Simulation summary

We ran LDA on an atomically thin sheet of monoclinic Hf2TaTe6 (space group C2/m, No. 12) (1-layer) and found that its computed band gap is 0.00 eV. We ran HSE06 on a slab model of the (110) surface of Au5Bi4Cu (~12 Å thick) and found that its density of states N(E) averaged over approximately E_F ± 0.2 eV is 0.423 states/eV per atom. When the (11-20) facet of hexagonal AgAlY (space group P-6m2, No. 187) (6.9 Å thick) is calculated with r²SCAN (remark: doubtful: the cells may differ in a second way, such as a distortion that only some of them made, so their differences needn't come from the stated change), the film thickness measured between the outermost atomic centers is 4.696 Å. When the (10-11) facet of rhombohedral N2Nb3 (space group R-3c, No. 167) (4.3 Å thick) is calculated with r²SCAN, the surface energy is 2.40 J/m². When the (110) facet of tetragonal Al4Cu5 (space group I4/mmm, No. 139) (5.6 Å thick) is calculated with PBEsol (remark: doubtful), the density of states N(E) averaged over approximately E_F ± 0.2 eV is 0.368 states/eV per atom. We ran HSE06 on monoclinic CdGeK2S3Se (space group Cm, No. 8) and found that its K2CdGeSe4–K2CdGeS4 mixing energy (I-42m endmembers as reference) is 3.367 meV atom⁻¹. We ran r²SCAN on the (11-20) facet of rhombohedral CCr2Zn (space group R-3m, No. 166) (8.4 Å thick) and found that its mean nearest-neighbour (NN) spacing is 2.108 Å, its film thickness measured between the outermost atomic centers is 7.318 Å and its separation of the closest pair of atoms is 1.927 Å. We ran r²SCAN on Mg2Sc2Co (space group I4/mmm) and found that its density of states N(E) averaged over approximately E_F ± 0.4 eV is 0.408 states/eV per atom, its spin polarization near the Fermi level is 19.32 % and its largest local spin magnetic moment μ_spin is 1.451 μB. When the (101) facet of tetragonal GeMo4Si2V (space group I4/mcm, No. 140) (10.8 Å thick) is calculated with PET-OMat-S (machine-learned potential), the surface energy is 2.03 J/m². When the (110) facet of cubic F6KRb2Rh (space group Fm-3m, No. 225) (12.6 Å thick) is calculated with r²SCAN, the ionization potential is 4.78 eV. We ran rVV10 on monoclinic Mo3S4Te2 (space group Cm, No. 8) (remark: doubtful) and found that its m_e* is 0.70 m_0. We ran r2SCAN0 on the Si_Sn defect in cubic Ca2Sn (on 1 of 8 sublattice sites) and found that its computed maximum bandgap in the neighbourhood of the Fermi energy is 1.721 eV and its computed E_LUMO − E_HOMO is 1.721 eV. When undoped Ca2Sn (Pnma) is measured, the band gap is 0.9 eV (298 K). We ran r2SCAN+D3(BJ) on Sb substituting for Te (site 2 of 2) in BiTe2Br4 (space group P-1) (1 in 8) (remark: doubtful: a label or description may not fit the structure that was computed) and found that its average distance from the dopant site to its 2 nearest neighbors is 2.746 Å. When monoclinic ordered Mg0.25Cd0.5Zn0.25Te (space group Cm, No. 8) is calculated with PBEsol, the cell volume per atom is 32.4 Å3/atom. When theta-CuGa2 is calculated with v2-sregTM, the computed band gap is 0.00 eV. When cubic RuTa15 (space group Pm-3m, No. 221) is calculated with r²SCAN, the density of states N(E) averaged over approximately E_F ± 0.4 eV is 1.133 states/eV per atom.